Simulation summary

Crystal & System & Method & Result \\
\hline
Mn–I pair (neutral atoms, isolated) & energetically most favorable electronic state identified & scalar-relativistic r²SCAN & gap from the lowest to the next electron configuration found with the atoms 0.4 Å apart 0.23 eV; gap from the lowest to the next electron configuration found with the atoms 0.5 Å apart 0.18 eV; gap from the lowest to the next electron configuration found with the atoms 0.6 Å apart 0.23 eV; gap from the lowest to the next electron configuration found with the atoms 0.7 Å apart 0.56 eV; gap from the lowest to the next electron configuration found with the atoms 1 Å apart 0.19 eV; gap from the lowest to the next electron configuration found with the atoms 1.1 Å apart 0.72 eV \\
[Ga(C$_{2}$H$_{5}$O$_{7}$P$_{2}$)(OH)(H$_{2}$O)$_{2}$]⁻(aq) & trigonal bipyramidal, singlet, ligand bound by 2 phosphoryl O, protonated at alcohol O and phosphoryl O; ligand, in any protonation state: 1-hydroxyethane-1,1-diphosphonate & ωB97M-V/SMD//B3LYP-D4 with 12 explicit outer waters & total IAO charge on the outer water molecules -0.21 e \\